First-principles data

Task: estimate the transition-state theory on r2SCAN+rVV10 result for the reaction C4H9S* → C4H9* + S* at a full inhibitor layer of butanethiol (bound by BuSH → C4H9S* + ½ H2; 5.7 per nm²) on bare Ru(0001) surface (1.57 nm² cell) (remark: this method missed its lab check on layers' densities and losses; the products may lie far above their lowest places).
Answer: log10 of the reverse rate constant in s⁻¹ (250 °C) 9.2

Task: estimate the r2SCAN-D4//ωB97X-D3(BJ) result for the gas-phase formation of IrH(acac)Cl(CO)2 from Ir(acac)(CO)2 and HCl via oxidative addition (acac: acetylacetonate) (remark: the same calculation in ωB97M-V missed its lab check on activation energies).
Answer: activation enthalpy at 298 K (from separated reactants, singlet path) 53.8 kJ/mol

Q: What does r2SCAN with semicore states give for a Zn atom (bonded to 4 O at 1.93 to 2.13 Å) in amorphous multicomponent oxide with In, Ga and Zn cations in a mole ratio of 1:1:4 (defect-free, quenched sample 1) (remark: such values missed their lab check; a learned potential made the glass)?
A: The quadrupole coupling C_Q of ⁶⁷Zn is -22.3 MHz.

Task: estimate the B3LYP-D4/C-PCM with no outer waters result for [SnF(OH)3]2− in water (seesaw, singlet).
Answer: bond length from Sn to F 2.401 Å, shortest bond length from Sn to hydroxide 2.144 Å and longest bond length from Sn to hydroxide 2.233 Å